Simulation summary

We ran r²SCAN on V2CN (P63/mmc) and found that its volume is 8.8 A^3/atom. When triclinic PbBi30TcSe40S8 (P1) is calculated with r2SCAN+rVV10, the ρ_calc is 7.00 g/cm³. When monoclinic ordered Mg0.8Cd0.2O (P2_1/m) is calculated with r2SCANh, the calculated direct gap E_g^dir is 3.82 eV, the ρ_calc is 4.06 g/cm³ and the energy relative to competing phases is 110 meV/atom. We ran r2SCAN+rVV10 on tetragonal Ta35AgTe5Se5 (I4) and found that its enthalpy of formation is -0.22 eV atom⁻¹. When orthorhombic Hf5Ti2N8 (hafnium titanium nitride) (Immm) (compare: mixture) is calculated with RPBE, the RPBE band gap is 0.00 eV. When Hg4TeSe2S (I-42m) is calculated with r2SCAN+rVV10, the net magnetization is 0.00 μB per atom. We ran HSE06 on monoclinic GaAlO3 (C2/m) and found that its net magnetization is 0.00 μB per atom. We ran r2SCAN+rVV10 on the (110) monoclinic Re8OsSiAs20 surface (C2/m) and found that its workfunction is 4.88 eV.